First-principles data

bare Pt(111), surface Pt atom (bonded to 9 Pt, and to Ru of the adsorbate; 0.1 Å above the adsorbate-free surface's top heavy atom; one of 2 alike) beside the adsorbed product of the step RuCp2 → Ru(C5H5)* + C5H5*, coverage 0.94 per nm²
functional: r²SCAN+rVV10
remark: the program warned about the relaxation's electronic state; the product may have lower forms
d$_{min}$(Pt–Pt): 2.73 Å
largest bonded Pt–Pt distance: 2.90 Å
Pt–Ru bond length to the adsorbate: 2.92 Å